First-principles data

Si (space group Fd-3m), interstitial Ca at the 30° Shockley partial, Burgers vector 1/6⟨112⟩, line along ⟨110⟩, glide plane (111), core structure: glide set, with its core atoms paired along the line, one defect per 15.4 Å of line | r²SCAN | distance from Ca to its nearest atom (in the bulk, charge +2) 2.58 Å | Löwdin charge of Ca (in the bulk, charge +2) 1.78 e